r2SCAN molecular dynamics predicts that the recoil ejection of Br from the surface of HBr/Si(100) at a coverage of 0.8 HBr per nm² (starting from the clean p(2×2) buckled-dimer surface) (T = 0 K, cell area A = 1.18 nm², E_recoil = 4.988 eV, outward and ⊥ surface, outermost Br bound to 1 surface Si, single trajectory) has a displacement of Br along the outward surface normal after 16.19 fs of 0.54 Å, a displacement of Br along the outward surface normal after 33.79 fs of 1.06 Å, a displacement of Br along the outward surface normal after 53.59 fs of 1.55 Å, a displacement of Br along the outward surface normal after 77.79 fs of 2.03 Å, a displacement of Br along the outward surface normal after 106.39 fs of 2.50 Å and a displacement of Br along the outward surface normal after 141.59 fs of 3.00 Å.